DFT results

1. clean Cu(111), reaction Ru(tmm)(CO)3 → Ru(tmm)(CO)2* + CO* (Ru(tmm)(CO)3 = tricarbonyl(trimethylenemethane)ruthenium) at a full inhibitor layer of butyl(dimethylamino)dimethylsilane (bound by SiMe2(nBu)(NMe2) → SiC8H20N* + ½ H2; 1.3 per nm²), slab cell with a surface area of 1.48 nm²: r2SCAN+rVV10 (remark: the inhibitors move aside, over an unknown barrier) reacting Ru–C bond distance at the saddle point 2.68 angstrom, reacting C–Cu bond distance at the saddle point 1.84 angstrom
2. bare TiN(100) slab, reaction Ru(tmm)(CO)3 → Ru(tmm)(CO)2* + CO* (Ru(tmm)(CO)3 = tricarbonyl(trimethylenemethane)ruthenium) at a full inhibitor layer of pinacolborane (bound by HBpin → HBpin*; 2.2 per nm²), less one molecule per cell,, slab cell with a surface area of 1.78 nm²: r2SCAN+rVV10 (remark: an unconfirmed saddle; its electronic state is in doubt; the inhibitors move aside, over an unknown barrier) reacting Ru–C bond distance at the saddle point 2.57 angstrom, reacting C–Ti bond distance at the saddle point 2.25 angstrom
3. clean Ru(0001), reaction Ru(tmm)(CO)3 → Ru(tmm)(CO)2* + CO* (Ru(tmm)(CO)3 = tricarbonyl(trimethylenemethane)ruthenium) at a full inhibitor layer of imidazole (bound by imidazole → C3H3N2* + ½ H2; 4.4 per nm²), less one molecule per cell,, slab cell with a surface area of 1.57 nm²: r2SCAN+rVV10 (remark: the inhibitors move aside, over an unknown barrier) min of the two reacting Ru-C distances at the TS 1.97 angstrom, longer active Ru-C distance in the transition state 2.81 angstrom, r‡(Ru–Ru) of the reacting pair 2.79 angstrom
4. clean Pt(111), reaction Ru(tmm)(CO)3 → Ru(tmm)(CO)2* + CO* (Ru(tmm)(CO)3 = tricarbonyl(trimethylenemethane)ruthenium) at a full inhibitor layer of 3-hexyne (bound by hexyne → C6H9* + ½ H2; 3.0 per nm²), less one molecule per cell,, slab cell with a surface area of 1.67 nm²: r2SCAN+rVV10 reacting Ru–C bond distance at the saddle point 2.79 angstrom, reacting Ru–Pt bond distance at the saddle point 2.90 angstrom, reacting C–Pt bond distance at the saddle point 1.85 angstrom